DFT results

## [Mn(OH)(H$_{2}$O)$_{5}$]⁺ dissolved in water, octahedral, sextet
B3LYP-D4/C-PCM with 12 explicit outer waters results
mean bond length from Mn to hydroxide: 2.114 Å
mean bond length from Mn to water: 2.257 Å
mean number of hydrogen bonds donated to the outer waters: 10.3
mean number of hydrogen bonds accepted from the outer waters: 4.7

## monoclinic ZrO$_{2}$ [P2$_{1}$/c], $\mathrm{O_{i}}$–$\mathrm{H_{i}}$ center, charge +1, on the O site with 3 Zr at 2.05 to 2.16 Å
r²SCAN results
Bader charge of O (one atom 2.7 Å from the defect's centre): -0.72 e
Bader charge of O (one atom 2.9 Å from the defect's centre): -1.36 e
Bader charge of O (one atom 3.1 Å from the defect's centre): -1.31 e
Bader charge of O (one atom 3.3 Å from the defect's centre): -1.30 e
Bader charge of O (one atom 3.5 Å from the defect's centre): -1.35 e
Bader charge of Zr (one atom 3.5 Å from the defect's centre): 2.67 e

## cubic Y2O3 [Ia-3], Zr on Y's site, on the 8a site with 6 O neighbours at a mean 2.28 Å
HSE06 results
remark: less sure for a partly filled d or f shell; a lower state may be missing; the carriers may be the host's own; a charge may not be stable; the host's gap may be too narrow; this method missed its lab check
transition level above valence band (0/-1): 5.43 eV
transition level below conduction band (0/-1): 0.23 eV

## one N atom replacing one O atom in a-Ga$_{2}$O$_{3}$, at an O site originally bonded to Ga at 1.82 Å, Ga at 1.87 Å, Ga at 2.16 Å
r²SCAN results
remark: a learned potential made the glass; not checked against measurements, and a related check on crystals missed; a single hole may be bound too weakly; one site in one model
transition level below conduction band (+1/0): 1.47 eV
transition level below conduction band (0/-1): 1.46 eV
transition level above valence band (+1/0): 0.81 eV
transition level above valence band (0/-1): 0.82 eV